DFT results

With MACE-MPA-0 (machine-learned potential), we obtain for rock-salt lanthanum monobismuthide (lattice fixed to that of LaSb) a polycrystalline longitudinal sound velocity of 3.409 km s⁻¹, a S-wave velocity of the polycrystalline material of 1.934 km s⁻¹ and a Debye temperature from elastic constants of 195.1 K. As measured, unstrained LaBi (NaCl type, Fm-3m) has a Debye temperature of 179 K (calorimetric, extrapolated to 0 K).
Calculations on Cu2InAlSe4 [P-3m1] with WC yield a theoretical band gap of 0.40 eV.